Crystal  Space group  System  Theory  Remark  Formation energy [eV/atom]  experimental value
trigonal MnFe  P3̄m1  -  DFT (PBEsol)  -  0.0  -
rhombohedral Cd₂Pb₃S₃Se₂  R3̄m  -  DFT (PBEsol)  -  -0.5  -
tetragonal Sr₂PdCd  P4/mmm  -  OFR2  -  -0.4  -
triclinic SrCaPtCuAl₄  P1  -  PET-OMAD-S (machine-learned potential)  -  -0.6  -
CdTiSi2O7  C2  -  r2SCAN meta-GGA  -  -2.8  -
orthorhombic Cu₂GeSSe₂  Cmc2₁  -  BEEF-vdW  -  -0.3  -
orthorhombic Sr₃As₂  Immm  -  PET-OMat-S (machine-learned potential)  -  -1.0  Sr3As2 (phase not stated): formation enthalpy -147.3 kcal/mol (298 K)
triclinic CaPb₂O₅  P1̄  -  HSE06 hybrid DFT  doubtful: it includes the strain energy of another functional's geometry  -1.4  -
orthorhombic Ti₃Pb  Cmcm  -  PET-OMat-S (machine-learned potential)  -  -0.1  -
trigonal HfW₂S₈  P3̄m1  -  rev-vdW-DF2  -  -0.6  -
cubic PuAl₃  Pm3̄m  -  r2SCAN meta-GGA  -  -0.4  PuAl3 (phase not stated): formation enthalpy -180.8 kJ/mol
trigonal Sr₂MnZnO₂SeS  P3m1  -  vdW-DF-cx  doubtful: it includes the strain energy of another functional's geometry  -1.9  -
triclinic Ba₈Cu₃Pd₃Zn₂  P1  -  SevenNet-l3i5 (machine-learned potential)  -  -0.3  -
monoclinic Co₆NiPd  Pm  Pm order with 56% unlike pairs  DFT (PBEsol)  -  0.0  -
orthorhombic Ba₃SiBr₂  Immm  -  r2SCAN meta-GGA  -  -1.6  -
monoclinic AgAlGeS₄  C2  -  DFT (PBEsol)  doubtful: it relaxed to a cell whose proportions differ from the given one's by over 8%  -0.5  -